compound & system & theory & remark & surface energy [J/m²] \\
\hline
B3 AlAs(110) slab & 10.1 Å slab & BLYP & doubtful: it includes the strain energy of another functional's geometry & 0.60 \\